Computed values

crystal  system  functional  remark  log10 of the reverse rate constant in s⁻¹ (250 °C)
amorphous MoO3 with 4.1 OH per nm² (a model of molybdenum's native oxide)  reaction Ru(tmm)(CO)3 → Ru(tmm)(CO)2* + CO (Ru(tmm)(CO)3 = tricarbonyl(trimethylenemethane)ruthenium) at a full inhibitor layer of aniline (bound by aniline + OH* → C6H6N* + H2O; 2.7 per nm²), less one molecule per cell,, 1.46 nm² cell, gas at 10 Pa  transition-state theory on rev-vdW-DF2//r2SCAN+rVV10  not checked against measurements; a structure isn't fully relaxed; from a constrained structure, not a true saddle; one patch of a glass that a learned potential made; with estimated vibrations  5.6